ZnSiO3 (Ibam), Sb substituting for Si, 1 in 8
functional: DFT (r2SCAN)
substitution energy: 6.16 eV

Ag5La (F-43m), neutral La monovacancy, lanthanum-rich, 24 atoms/cell
functional: DFT (r2SCAN)
defect formation energy: 3.05 eV

ordered HfS0.5Te1.5 (C2/m), two-dimensional crystal, 1 layer thick
functional: r2SCAN+D3(BJ)
cleavage energy: 0.27 J/m²

K3NaO2 (P-3m1)
functional: SevenNet-0+D3(BJ) (machine-learned potential)
remark: doubtful: it relaxed to a cell whose proportions differ from the given one's by over 8%
shear modulus (Hill average): 6.98 GPa
Young's modulus (Hill average): 18.09 GPa
elastic constant C11: 40.07 GPa
elastic constant C12: 11.67 GPa
elastic constant C13: 6.16 GPa
elastic constant C33: 17.54 GPa

Ge6TeSe5 (Cm), (010) surface, film 17.8 angstroms in thickness
functional: rev-vdW-DF2
remark: doubtful: it includes the strain energy of another functional's geometry
surface energy: 0.50 J/m²

VW3S7Te (P3m1), Sb substitutional on W (site 1 of 3), sublattice concentration 1/12
functional: PET-OMat-S (machine-learned potential)
remark: doubtful: it includes the strain energy of another functional's geometry
substitution energy: 5.19 eV

Hg3S2Se (Cc), In substitutional on Hg (site 1 of 3), sublattice concentration 1/18
functional: hybrid DFT (HSE06)
theoretical gap between filled and empty levels: 0.000 eV

Ca2NI (P6_3/mmc), neutral I monovacancy, 32-atom supercell, elemental reference states
functional: DFT (r2SCAN)
defect formation energy: 3.46 eV

Al3Ga2IrSc3 (P-62m), (10-10) surface, film 5.7 angstroms in thickness
functional: hybrid DFT (HSE06)
density of states within about 0.2 eV of the Fermi level: 0.885 states/eV per atom

TiCu2Rb2Te4 (C222), Mn substitutional on Cu (site 2 of 2), sublattice concentration 1/8
functional: DFT-PBEsol
net spin moment of the cell: 4 μB
largest spin moment on one atom: 3.656 μB

Ga4Ir2Sc (R-3m), Si substitutional on Ga (10-fold site), sublattice concentration 1/16
functional: rev-vdW-DF2
remark: doubtful: it includes the strain energy of another functional's geometry
substitution energy: -0.39 eV

MoZrHf, thin (100)-oriented layer, thickness ≈ 8 Å, Nb substituted for the outermost Zr
functional: DFT-PBEsol
density of states within about 0.2 eV of the Fermi level: 1.239 states/eV per atom

NiPd3Fe4 (C2/m), (010) surface, film 6.8 angstroms in thickness
functional: r2SCAN+rVV10
theoretical band gap: 0.00 eV

δ-Ni2Al3
functional: MACE-MPA-0 (machine-learned potential)
volume: 13.9 Å³ per atom

Ga2Cu4ZrSc (P-6m2), (11-20) surface, film 10.4 angstroms in thickness
functional: BEEF-vdW
density of states within about 0.2 eV of the Fermi level: 0.677 states/eV per atom

AlPtCoTi (I-4m2), Zr substitutional on Ti, sublattice concentration 1/8
functional: DFT-PBEsol
substitution energy: 0.38 eV

AgGeAsO5 (C2/c), neutral As vacancy, 32-atom cell
functional: RS-DDH
theoretical gap between filled and empty levels: 1.961 eV
net spin moment of the cell: 3 μB
largest spin moment on one atom: 0.541 μB

Sc2VAsO8 (I-4m2)
functional: DFT (LDA)
onset of strong absorption (10 per μm): 3.710 eV
reflectance at 589 nm: 16.45 %
refractive index at 589 nm: 2.364
extinction coefficient at 589 nm: 0.000
refractive index at 193 nm: 2.530
extinction coefficient at 193 nm: 1.631

InPd2 (Pnma)
functional: r2SCAN+rVV10
density of states within about 0.4 eV of the Fermi level: 0.390 states/eV per atom

Zn3Cd2S4Se (Imm2), (100) surface, film 5.9 angstroms in thickness
functional: MACE-MPA-0+D3(BJ) (machine-learned potential)
surface energy: 0.61 J/m²

Cu3AsSe4 (Pmn2_1), (010) surface, film 13.4 angstroms in thickness
functional: DFT (r2SCAN)
mean distance to the nearest neighbour: 2.369 Å
distance between the film's outermost nuclei: 11.80 Å
shortest distance between two atoms: 2.290 Å

InAlSe2 (Cc), S substituting for Se (site 2 of 2), 1 in 16
functional: DFT-PBEsol
substitution energy: -0.33 eV

YNaK2Cl6 (R-3)
functional: DFT (LDA)
remark: doubtful: it includes the strain energy of another functional's geometry
energy of mixing from K3YCl6 and Na3YCl6 in the R-3 structure: -12.98 meV/atom

WNb3 (R-3m), neutral Nb monovacancy, niobium-rich, 32 atoms/cell
functional: DFT-PBEsol
defect formation energy: 3.14 eV

Pd8Fe2Sb (C2/m), (100) surface, film 13.3 angstroms in thickness
functional: DFT (r2SCAN)
net moment: 0.76 μB per atom

AuCsClF2 (C2/m)
functional: PET-MAD-S 1.6 (machine-learned potential)
lowest optical phonon at the zone centre (negative if imaginary): 29.71 cm⁻¹

Ti2CaO4 (Cmcm), P substitutional on O (next to 2 Ca and 3 Ti), sublattice concentration 1/24
functional: MACE-MPA-0 (machine-learned potential)
substitution energy: 6.34 eV

AuSr2 (Pnnm), (001) surface, film 9.0 angstroms in thickness
functional: DFT (r2SCAN)
work function: 2.63 eV

Zn2IrMg2 (C2/c), (100) surface, film 9.1 angstroms in thickness
functional: r2SCAN-L
remark: doubtful: it includes the strain energy of another functional's geometry
surface energy: 0.96 J/m²

Mg2SiO4 (Fddd), (010) surface, film 7.0 angstroms in thickness
functional: r2SCAN+D3(BJ)
theoretical smallest direct gap: 4.136 eV
experiment: bulk Mg2SiO4 (forsterite, Pnma): band gap 8.7 eV (300 K, normal-incidence specular reflectance)

Fe5Si (Cmmm), (010) surface, film 11.8 angstroms in thickness
functional: DFT (r2SCAN)
density of states within about 0.2 eV of the Fermi level: 0.694 states/eV per atom
spin polarisation near the Fermi level: -50.19 %
largest spin moment on one atom: 2.953 μB

WNiO4 (P2/c), Sc substitutional on W, sublattice concentration 1/4
functional: DFT (r2SCAN)
remark: not the ground state
substitution energy: 1.18 eV